When an Al-on-Si substitution next to a B-on-C substitution in 4H-SiC (space group P63mc) (4H polytype, charge -1, spin 1/2, on the hexagonal site of Si and the quasi-cubic site of C, about Cs symmetry, nucleus: C with 3 Si at 1.85 Å and 1 Al at 1.96 Å, 3.29 Å from the atom with the most spin) is calculated with r2SCAN on HSE06 geometries (remark: in a test radical the isotropic part was over 25% off the all-electron value), the isotropic HFCC for ¹³C is 11.7 MHz and the anisotropic ¹³C HFC A_aniso (A∥ = A_iso + 2A_aniso) is 3.58 MHz.